Simulation summary

According to HSE06, the (111) cubic Ga1 Mo4 Se4 Te4 surface [No. 216] (Mo-terminated, with 3 Se beneath, from the bulk band edges) has an electron affinity of 3.01 eV.
At the r2SCAN level, the (101) tetragonal Fe2 Ge2 Y1 surface [No. 139] (terminated by half a layer of Y, with Fe beneath) shows an outward displacement of the outermost Y atoms relative to the slab centre of -0.31 angstrom.
At the r2SCAN+rVV10 with HSE06 band edges level, Al on In's site in zinc-blende InP [F-43m] (in the growth that favours it most) shows a defect formation energy of the 0 charge state for EF at the valence band edge of 0.10 eV.
At the r2SCAN+rVV10 level, the (110) orthorhombic Ba(OH)2·H2O surface [No. 26] (terminated by H (out of OH), with O (out of OH), OH and BaH beneath) shows a surface energy of 0.63 J m-2.
At the r2SCAN with HSE06 band edges level, a missing Ba atom (v(Ba)) in monoclinic Ba2 La1 O6 Ta1 [No. 14] (remark: further charges may be stable) shows an E(2+/1−) - E_VBM of 0.79 eV, an E_CBM - E(2+/1−) of 4.31 eV, an E(1−/2−) - E_VBM of 1.11 eV and an E_CBM - E(1−/2−) of 3.99 eV.
According to r2SCAN, the (100) surface of RuAs [Pnma] (ending in half a plane of Ru over As) has an outward displacement of the outermost Ru atoms relative to the slab centre of -0.18 angstrom.
According to r2SCAN, the (001) orthorhombic Co1 Ni1 Si1 surface [No. 62] (Ni-terminated, with Si beneath) has an outward displacement of the outermost Ni atoms relative to the slab centre of -0.12 angstrom.
According to HSE06, the random-alloy phase of Ca3Ge0.476Sn0.524O [No. 221] has a calculated bandgap energy of 0.42 eV.